Compound & Case & Theory & Remark & Total electron ionization cross section at 70 eV [Å²] & Total electron ionization cross section at 100 eV [Å²] & Total electron ionization cross section at 200 eV [Å²] & Total electron ionization cross section at 500 eV [Å²] & Total electron ionization cross section at 1000 eV [Å²] \\
\hline
gaseous Hf(NMe2)3(NSi2H6) & name: tris(dimethylamido)(disilylamido)hafnium & binary-encounter-Bethe (BEB) theory on G0W0 levels//ωB97X-D3(BJ) & not checked against measurements & 42.0 & 40.4 & 31.5 & 18.3 & 11.0 \\
gaseous IrH(PF3)4 & name: hydridotetrakis(trifluorophosphine)iridium & binary-encounter-Bethe (BEB) theory on G0W0 levels//ωB97X-D3(BJ) & not checked against measurements & 27.9 & 29.3 & 26.2 & 17.0 & 10.7 \\
gaseous IBr & name: iodine monobromide & binary-encounter-Bethe (BEB) theory on G0W0 levels//ωB97X-D3(BJ) & not checked against measurements & 9.58 & 8.79 & 6.40 & 3.51 & 2.07 \\
gaseous SiPhF2 & name: difluoro(phenyl)silicon & binary-encounter-Bethe (BEB) theory on G0W0 levels//ωB97X-D3(BJ) & not checked against measurements & 18.1 & 17.9 & 14.6 & 8.79 & 5.39 \\
gaseous AlMe2(Me-amd) & name: (N,N'-dimethylacetamidinato)dimethylaluminium & binary-encounter-Bethe (BEB) theory on G0W0 levels//ωB97X-D3(BJ) & not checked against measurements & 25.5 & 24.6 & 19.2 & 11.1 & 6.72 \\
gaseous MoBr4 & name: molybdenum tetrabromide & binary-encounter-Bethe (BEB) theory on G0W0 levels//ωB97X-D3(BJ) & not checked against measurements & 21.9 & 20.6 & 15.5 & 8.75 & 5.22 \\
gaseous V(SH)4 & name: tetrakis(sulfanyl)vanadium & binary-encounter-Bethe (BEB) theory on G0W0 levels//ωB97X-D3(BJ) & not checked against measurements & 20.8 & 19.6 & 15.0 & 8.54 & 5.12 \\
gaseous Zr(allyl)Cl3 & name: (allyl)trichlorozirconium & binary-encounter-Bethe (BEB) theory on G0W0 levels//ωB97X-D3(BJ) & not checked against measurements & 22.5 & 21.6 & 16.7 & 9.65 & 5.80 \\
gaseous TiF(OH)2 & name: fluorodihydroxotitanium & binary-encounter-Bethe (BEB) theory on G0W0 levels//ωB97X-D3(BJ) & not checked against measurements & 8.76 & 9.04 & 7.89 & 5.02 & 3.14 \\
gaseous AlMe2(OPh) & name: dimethyl(phenoxo)aluminium & binary-encounter-Bethe (BEB) theory on G0W0 levels//ωB97X-D3(BJ) & not checked against measurements & 25.2 & 24.3 & 19.1 & 11.1 & 6.74 \\
gaseous Sb(SiMe3)Cl2 & name: dichloro(trimethylsilyl)antimony & binary-encounter-Bethe (BEB) theory on G0W0 levels//ωB97X-D3(BJ) & not checked against measurements & 24.9 & 23.5 & 17.8 & 10.0 & 5.97 \\
gaseous BMe2(dmae) & name: (2-dimethylaminoethoxy)dimethylborane & binary-encounter-Bethe (BEB) theory on G0W0 levels//ωB97X-D3(BJ) & not checked against measurements & 24.1 & 23.6 & 18.8 & 11.0 & 6.69 \\